1. CuIn$_4$ intermetallic (C2/m), neutral V$_{\mathrm{Cu}}$, 30-atom cell: r2SCAN meta-GGA average DOS within approximately ±0.4 eV of the Fermi level 0.394 states/eV per atom
2. B11 TiAu (P4/nmm), Zr substituting for Au, 12.5% Zr: DFT (PBEsol) average DOS within approximately ±0.4 eV of the Fermi level 0.820 states/eV per atom